Calculated properties

Compound; System; Functional; Remark; Result
Si0.5Ge0.5(100)-(2×1), with one Cl on each dimer atom; "etch step (*Si)GeCl3 + *Si-Cl → *Si-*Si + GeCl4(g), where the two that stay were already bonded before the step (GeCl4 leaving, with a neighbour's Cl; once the site has reacted with 2 HCl), at the Ge that starts bonded to Cl at 2.15, Cl at 2.15, Cl at 2.15 and Si at 2.43 Å, whose 2.43 Å bond breaks, 1.22 nm² cell"; r²SCAN+rVV10; "includes the strain of a crowded layer; its k-points omit Γ, so the gap may be too wide; may include the relief of strain in an etched pit; one random arrangement of the alloy"; "highest occupied level of the slab (after the step, with any gaseous product gone, relative to vacuum) -6.25 eV; lowest unoccupied level of the slab (after the step, with any gaseous product gone, relative to vacuum) -5.12 eV"
Si-CH3-terminated α-cristobalite SiO2(101) at 4.9 groups nm⁻²; etch step (*O)3Si(CH3) + HF(g) + HF(g) → (*O)2SiF(CH3) + *OH + HF(g) (HF breaking the Si-O back bond, with a second HF as the proton's relay), A_cell = 1.63 nm²; r²SCAN+rVV10; -; "highest occupied level of the slab (before the step, relative to vacuum) -7.32 eV; lowest unoccupied level of the slab (before the step, relative to vacuum) -0.65 eV; highest occupied level of the slab (after the step, with any gaseous product gone, relative to vacuum) -7.22 eV; lowest unoccupied level of the slab (after the step, with any gaseous product gone, relative to vacuum) -0.65 eV"